Computed values

hydroxylated anatase TiO2(001), with 4.7 terminal OH per nm², surface O atom (bonded to 2 Ti, and to Hf of the adsorbate; 1.3 Å below the adsorbate-free surface's top heavy atom; one of 2 alike) beside intact adsorbed HfBr4, coverage 0.78 per nm² by r2SCAN ΔSCF on r2SCAN+rVV10 geometries (remark: its lab check passed, but had no case like this; the real surface's full reconstruction is left out) → O 1s BE (vs. E_vac of the adsorbate-free surface, one-point calibration to experiment) 535.45 eV, O 1s core-level shift with respect to the substrate line -0.20 eV, O 1s initial-state shift vs. the substrate line -0.42 eV, final-state term of ΔE_B(O 1s) relative to the substrate peak 0.22 eV
ZnO(10-10) (wurtzite, clean surface), surface O atom (bonded to 3 Zn, and to Zr of the adsorbate; 0.1 Å below the adsorbate-free surface's top heavy atom) beside the adsorbed product of the step Zr(NMe2)4 → Zr(NMe2)3* + NMe2*, at a coverage of 0.75/nm² by r2SCAN ΔSCF on r2SCAN+rVV10 geometries (remark: its lab check passed, but had no case like this; the product may have lower forms) → O 1s BE (vs. E_vac of the adsorbate-free surface, one-point calibration to experiment) 535.45 eV, O 1s core-level shift with respect to the substrate line -0.02 eV, O 1s initial-state shift vs. the substrate line -0.04 eV, final-state term of ΔE_B(O 1s) relative to the substrate peak 0.02 eV
fluorinated monoclinic HfO2(-111), with 18.3 F per nm², surface O atom (bonded to 3 Hf; 4.7 Å below the adsorbate-free surface's top heavy atom; one of 2 alike) beside intact adsorbed AlCl3, coverage 0.76 per nm² by HSE06 ΔSCF on r2SCAN+rVV10 geometries (remark: its lab check passed, but had no case like this; the surface is metastable, as it has a lower form; a bond of the surface opens) → O 1s BE (vs. E_vac of the adsorbate-free surface, one-point calibration to experiment) 537.56 eV, O 1s core-level shift with respect to the substrate line -0.39 eV
fluorinated α-Al2O3(1-102), with 8.2 terminal F and 8.2 bridging F per nm², surface O atom (bonded to 3 Al; 2.5 Å below the adsorbate-free surface's top heavy atom; one of 2 alike) beside reacted HfCl4 (split into Cl3Hf (on F) and Cl (on Al)), coverage 0.82 per nm² by HSE06 ΔSCF on r2SCAN+rVV10 geometries (remark: its lab check passed, but had no case like this; the surface is metastable, as it has a lower form; other products may be lower) → O 1s BE (vs. E_vac of the adsorbate-free surface, one-point calibration to experiment) 540.41 eV, O 1s core-level shift with respect to the substrate line -0.79 eV